We ran DFT (r2SCAN) on LaScNi2Si4 (Amm2) and found that its distance between the nearest nickel and silicon atoms is 2.18 Å, its closest Si–Si contact distance is 2.37 Å, its distance between the nearest scandium and silicon atoms is 3.00 Å and its distance between the nearest lanthanum and silicon atoms is 3.06 Å.

We ran DFT (r2SCAN) on CsCl-type YbPd and found that its distance between the nearest ytterbium and palladium atoms is 3.00 Å.